monoclinic La4 O12 Ti3 in No. 14 (ion: Cu, by: interstitial, directions: 1) was studied in a learned potential (on structures that it relaxed and DFT didn't), where its copper interstitial migration energy along the most favorable pathway (machine-learning potential) equals 2.91 eV.